Task: estimate the DFT-r2SCAN result for tetragonal Ga4PdRh3Y2 (No. 115).
Answer: ρλ product along the least favorable axis 25.1 ×10⁻¹⁶ Ω m²